First-principles data

Crystal, Symmetry, System, Functional, Magnetic moment [μB/atom]
monoclinic Ta₃VO₈, P2/m, ε_biax = -1% in the (001) plane, PBE, 0.22